Calculated properties

cubic NbMgLaBaO6 (F-43m) by DFT (r2SCAN) → maximum electronic contribution to the Pockels coefficient 1.26 pm/V, refractive index n 2.16
orthorhombic Ba3GeO4 (Pmn21) by DFT (r2SCAN) → maximum electronic contribution to the Pockels coefficient 0.57 pm/V